Simulation summary

HSE06 run on amorphous O-Zr (33.3 at.% Zr, balance O), Ir_Zr center, average over sites (remark: this method failed its lab check; a learned potential made the glass) finished: triple acceptor level (-3/-2) above Ev = 3.49 eV, triple acceptor level (-3/-2) below Ec = 1.72 eV, transition level (-1/+1) above Ev = 2.14 eV, transition level (-1/+1) below Ec = 3.07 eV, transition level (-3/-1) above Ev = 3.53 eV, transition level (-3/-1) below Ec = 1.68 eV